{"compound": "α-cristobalite SiO₂(101) slab terminated by 4.9 single Si–OH groups per nm² of surface", "system": "etch step (*O)2SiF2 + HCOOH(g) → (*O)SiF2(OCHO) + *OH (HCOOH breaking the Si-O back bond; once the site has reacted with 1 HF), 1.63 nm² cell", "method": "r2SCAN+rVV10", "remark": "charges from the smooth valence density", "summed Bader partial charge of the atoms supplied by the gas (after reaction, before product desorption) [e]": -0.10}
{"compound": "bare a-InGaZnO₄", "system": "reaction H2S → SH* + H* (dissociative adsorption), 1.16 nm² cell", "method": "r2SCAN+rVV10", "remark": "one patch of a glass that a learned potential made; charges from the smooth valence density", "total Bader charge of the atoms that came from the gas (with the products adsorbed) [e]": 0.22}
{"compound": "H-covered 4H-SiC(0001) with one adatom bound to each topmost Si", "system": "etch step (*C)3SiH + HF(g) → (*C)2SiHF + *CH (HF breaking the Si-C back bond), 0.98 nm² cell", "method": "r2SCAN+rVV10", "remark": "on the hexagonally stacked one of this polytype's two terraces; charges from the smooth valence density", "total QTAIM charge of the gas-derived atoms at the transition state [e]": -0.24, "summed Bader partial charge of the atoms supplied by the gas (after reaction, before product desorption) [e]": -0.97}
{"compound": "a-Al₂O₃ (7.2 F/nm²)", "system": "etch step HF(g) → F (on 1 Al) + H (on 1 O) (HF splitting its H-F bond, starting over Al and O), 1.11 nm² cell", "method": "r2SCAN+rVV10", "remark": "one patch of a glass that a learned potential made; the product has a lower form; the surface is metastable, as it has a lower form; charges from the smooth valence density", "summed Bader partial charge of the atoms supplied by the gas (after reaction, before product desorption) [e]": -0.14}